First-principles data

Within MACE-MPA-0 (machine-learned potential), PdK2S2 (Cmc21, #36) is found to have a formation energy of -0.91 eV per atom. VSTe (I212121, #24) was studied in MACE-MPA-0 (machine-learned potential), where its formation energy equals -0.35 eV per atom. Cu3Ag2Co (P3m1, #156) was studied in MACE-MPA-0 (machine-learned potential), where its formation energy equals 0.21 eV per atom. Within DFT (PBEsol), VMnO4 (Cmmm, #65) is found to have a formation energy of -2.14 eV per atom. LiNbIrAl (P-42m) was studied in HSE06 hybrid DFT (remark: doubtful: it includes the strain energy of another functional's geometry), where its formation energy equals -0.68 eV per atom. ordered Sn0.4375Ge0.4375Si0.125 (P3m1, #156) was studied in SevenNet-l3i5 (machine-learned potential), where its formation energy equals 0.06 eV per atom. BaIrGeO6 (P312) was studied in DFT (PBEsol) (remark: doubtful), where its formation energy equals -1.63 eV per atom. ZnMgPb2S4 (Pm, #6) was studied in DFT (PBEsol), where its formation energy equals -0.72 eV per atom. PbSi4C7 (Amm2) was studied in r²SCAN+rVV10, where its formation energy equals 1.15 eV per atom. HfLi2K2Te4 (C2/m, #12) was studied in PET-OMAD-S+D3(BJ) (machine-learned potential), where its formation energy equals -1.01 eV per atom. LaMo2Si2C (P4/mmm) was studied in r2SCAN meta-GGA, where its formation energy equals -0.54 eV per atom. RuSr2Se4 (I4/mmm, #139) was studied in MACE-MPA-0 (machine-learned potential), where its formation energy equals -1.03 eV per atom. TaP (P-6m2) was studied in RPA@r²SCAN, where its formation energy equals -1.01 eV per atom. Sr4PBiO (I4mm, #107) was studied in r2SCAN meta-GGA, where its formation energy equals -1.75 eV per atom. Within HSE06 hybrid DFT, BiInNaCs (R3m, #160) (remark: doubtful: it includes the strain energy of another functional's geometry) is found to have a formation energy of -0.29 eV per atom. SnW2Se4Te2 (P3m1, #156) was studied in HSE06 hybrid DFT (remark: doubtful: it includes the strain energy of another functional's geometry), where its formation energy equals -0.32 eV per atom. Mg5Pb2S4Se3 (R3m, #160) was studied in PET-MAD-S 1.6+D3(BJ) (machine-learned potential), where its formation energy equals -1.26 eV per atom. Within MACE-MPA-0 (machine-learned potential), TiCaCl5 (C2/c, #15) is found to have a formation energy of -2.00 eV per atom. Within r2SCAN meta-GGA, Al2TiSc3O9 (P-3m1, #164) is found to have a formation energy of -3.16 eV per atom. Cs3PoF (Pm-3m, #221) was studied in DFT (PBEsol), where its formation energy equals -1.65 eV per atom. Within rVV10, CH7Ga3O (P-1, #2) is found to have a formation energy of 0.08 eV per atom. Within HSE06 hybrid DFT, Hf5P4 (I4/m, #87) (remark: doubtful: it includes the strain energy of another functional's geometry) is found to have a formation energy of -1.07 eV per atom. Within r2SCAN meta-GGA, Al2AsBi (I-42d, #122) is found to have a formation energy of -0.28 eV per atom. Within DFT-LDA, V2LaB2 (I4/mmm, #139) is found to have a formation energy of -0.11 eV per atom.